Simulation summary

Within rev-vdW-DF2, the dissociation of adsorbed C2H6 into adsorbed C2H5 and H on Rh(111) is found to have a C-H distance in the transition state (breaking bond) of 1.55 Å, a magnitude of the transition state's imaginary frequency (rigid slab) of 887 cm-1, a net Bader charge on the adsorbate in the transition state of 0.01 e and a zero-point correction to the forward barrier of -0.14 eV.
One H2 molecule in hydrogenated amorphous silicon nitride (SiN:H) with 20% H (modelled as Si44N62H26) (at one cell's lowest site, centred 2.26 Å from the nearest atom of the undisturbed glass, closest contact H to H 2.25 Å) was studied in PBE0-D3(BJ) on r²SCAN+rVV10 geometries (remark: not checked against measurements; the glass is a bond-switching model), where its solution energy (from the free gas, negative if bound) equals -0.19 eV.
Al–Cl bond cleavage (Al(N(CH3)2)3Cl* → Al(N(CH3)2)3* + Cl*) on the Al/Ni termination of NiAl(110) was studied in rev-vdW-DF2 (remark: this method puts whole depositions too far uphill), where its reaction energy (each species adsorbed separately) equals -0.12 eV.
a C vacancy near the interface of SiO2 on 4H-SiC(11-20) (on the 4H-SiC side, 3.8 Å from interface 2, site with 4 Si nearest neighbors) was studied in HISS (remark: one site in one model; a nearby site is lower; a lower state of another sort isn't counted; includes a wider rearrangement of the stack; the same calculation in HSE06 missed its lab check), where its effective correlation energy U (charge +1) equals -0.69 eV and its effective correlation energy U (charge 0) equals 2.36 eV.
Within r2SCAN, an O atom (bonded to 2 In and 1 Zn; to 2 In and 2 Zn without the defect; 3.67 Å from the defect) at interstitial H (charge -1; as H on metal; nearest metals Zn at 1.6 Å, Zn at 1.7 Å, In at 2.9 Å, In at 3.1 Å and Zn at 3.3 Å) in non-crystalline In–Ga–Zn oxide with [In]:[Ga]:[Zn] = 2:1:3 (remark: not checked against measurements; a learned potential made the glass; usually not the lowest form at this charge; without the cell's charged background, about 0.2 eV higher per unit of positive charge; with the core hole its sign may differ) is found to have an initial-state O 1s binding-energy shift (relative to its element's mean in the defect-free film) of 0.13 eV and an initial-state O 1s binding-energy shift (relative to the same atom without the defect) of 0.05 eV.
an isolated pair of neutral Ga and Ru atoms (lowest electronic state found, classical scattering by the repulsive part of the potential, by centre-of-mass energy) was studied in scalar-relativistic r²SCAN (remark: not checked against measurements), where its momentum-transfer cross section (at 100 eV) equals 4.22 Å², its momentum-transfer cross section (at 300 eV) equals 2.66 Å², its momentum-transfer cross section (at 1000 eV) equals 1.45 Å² and its momentum-transfer cross section (at 3000 eV) equals 0.791 Å².
Within PBEsol, the band of the Si-Cl stretch of Cl bonded to Si (mixed with the Si-Si stretch of Si bonded to three Cl and Si; one mode per cell) at the reacting site after the step SiCl2(g) + Cl* → SiCl3* (at a surface Si atom) on Cl-capped (001) face of silicon with 2×1 periodicity (2.4 nm² surface cell) (remark: not checked against measurements; the product may have lower forms; rough, from few k-points) is found to have an infrared intensity (per cell, summed over both in-plane directions) of 150 km/mol.
Within r²SCAN+rVV10, ZrCl4 on clean RuAl(110) (associative (non-dissociative) adsorption at 1.00 nm⁻²) is found to have a net Bader charge on the adsorbate of -0.77 e and a work function change on adsorption of 0.13 eV.
Within optB88-vdW//rev-vdW-DF2, the TiSi(210) surface step from NH3* + Br* to NH2* + HBr* (reaction on the Si-terminated slab, bulk cell b < c < a) (remark: not checked against measurements) is found to have a reaction energy (each species adsorbed separately) of 1.55 eV.
Within optB88-vdW//r²SCAN+rVV10, the reaction O-H* + HfCp2Cl2 → O-Hf(C5H5)2Cl* + HCl (HfCp2Cl2 = dichlorobis(cyclopentadienyl)hafnium) at a full inhibitor layer of acetylacetone (enol) (bound by Hacac + OH* → C5H7O2* + H2O; 3.3 per nm²), less one molecule per cell, on amorphous HfO2 with 6.7×10¹⁴ OH/cm² (surface cell area 1.19 nm²) (remark: not checked against measurements; a spectator ligand has slipped on or left its metal; one patch of a glass that a learned potential made) is found to have a reaction energy (from the separated reactants to the separated products) of 2.29 eV.
An In atom (bonded to 6 O; 2.74 Å from the defect) at interstitial H (charge -1; as a hydroxyl; nearest metals Ga at 2.5 Å, Ga at 2.5 Å, In at 2.5 Å, In at 2.6 Å and In at 2.7 Å) in amorphous oxide of In and Ga in the atomic ratio 3:1 was studied in r2SCAN (remark: not checked against measurements; a learned potential made the glass; metals trap two of the electrons, and in HSE06 such forms are almost never as stable as charge +1; without the cell's charged background, about 0.2 eV higher per unit of positive charge; with the core hole its sign may differ), where its initial-state In 1s binding-energy shift (relative to its element's mean in the defect-free film) equals 0.17 eV and its initial-state In 1s binding-energy shift (relative to the same atom without the defect) equals -0.01 eV.
Within HSE06 ΔSCF on r²SCAN geometries, an O atom (neighbours Ga at 1.86 Å (which has 4 O), Zn at 2.01 Å (4 O), In at 2.14 Å (5 O), In at 2.28 Å (5 O); 2.78 Å from the defect) at an O vacancy holding one H (charge +1; as H on metal; the missing O was bonded to 3 In and 1 Ga; nearest metals In at 2.2 Å, In at 2.2 Å, In at 2.3 Å, Ga at 2.4 Å and In at 3.1 Å) in amorphous In-Ga-Zn oxide (In:Ga:Zn = 4:1:1) (remark: not checked against measurements; a learned potential made the glass; without the cell's charged background, about 0.2 eV higher per unit of positive charge) is found to have a core-level O 1s binding-energy shift (relative to its element's mean in the defect-free film) of 0.41 eV.
A C atom (in C2H6N; bonded to 3 H and N; one of 2 alike) of the adsorbed product of the step SiMe3(NMe2) → SiMe3* + NMe2* on pristine (110) facet of rutile-type TiO2 (coverage = 0.87/nm2) was studied in PBEsol ΔSCF on r²SCAN+rVV10 geometries (remark: not checked against measurements; the product may have lower forms), where its core-level C 1s binding-energy shift (relative to C bonded to 3 H and N in gaseous SiMe3(NMe2)) equals -0.13 eV.
Within HSE06-D3(BJ)//r²SCAN+rVV10, the reaction O-H* + Hf(NEtMe)4 → O-Hf(NEtMe)3* + HNEtMe (first ligand exchange) on (010)-oriented β-Ga2O3 with a hydroxylated surface, 5.8 terminal and 5.8 bridge-bonded OH per nm² (1.37 nm² supercell) (remark: r2SCAN+rVV10 missed its lab check on barriers; a barrierless path may exist; a lower path may exist) is found to have an activation barrier (from the adsorbed state) of 0.12 eV, a transition-state energy (relative to the separated reactants) of -1.53 eV, a reverse barrier (from the adsorbed products) of 0.80 eV and an overall barrier (largest rise from any state to a later one, desorption included) of 0.71 eV.
Within harmonic transition-state theory on RPBE//rev-vdW-DF2, the reaction MoBr2* + H* → MoBr* + HBr* on Mo(110) (remark: probably too high; only an estimate, as no saddle converged) is found to have a log10 of the forward rate constant in s⁻¹ (200 °C, per site at unit coverages) of -12.4, a log10 of the forward rate constant in s⁻¹ (300 °C, per site at unit coverages) of -7.7 and a log10 of the forward rate constant in s⁻¹ (400 °C, per site at unit coverages) of -4.4.
Within PBEsol on r²SCAN geometries, the deformation-type (intrinsic) stacking fault on (111) in a random fcc Cu0.75Ni0.25 alloy (no segregation) (remark: the same calculation in r2SCAN missed its lab check) is found to have a fault energy of 73.7 mJ/m².